{"formula": "bare α-Al2O3(0001)", "case": "ordered monolayer of the phosphonic acid C4H11O3P (R-PO(OH)2 → RPO3H* + H*, R = butyl, H* on a surface anion)", "xc": "r2SCAN+rVV10 on rev-vdW-DF2 geometries", "remark": "not checked against measurements; a small difference, which magnifies errors; at one density or more, protons moved, so the layer isn't quite the equation's product; at one density or more, includes a rearrangement of the surface", "reaction energy per additional molecule as coverage goes from 2.56 to 3.41 nm⁻² (negative if favourable) [eV]": -1.6, "reaction energy per additional molecule as coverage goes from 3.41 to 5.11 nm⁻² (negative if favourable) [eV]": -3.8}